Within r2SCAN+D4, Ni3Sn-type CdMg3 is found to have a lattice parameter a of 6.277 Å and a c lattice constant of 4.967 Å. In the lab, CdMg3 (P63/mmc) shows a = 6.31 Å (hP8).